a-InGaZnO₄, O atom (bonded to 2 In and 2 Zn; 2.75 Å from the defect) at interstitial H (charge +1; as a hydroxyl; nearest metals Zn at 2.3 Å, In at 2.5 Å, In at 2.6 Å, Ga at 2.8 Å and Zn at 3.0 Å) | LAK on r²SCAN geometries (remark: such values missed their lab check; a learned potential made the glass; the sign means little, as η is near 1) | quadrupole coupling C_Q of ¹⁷O: -1.87 MHz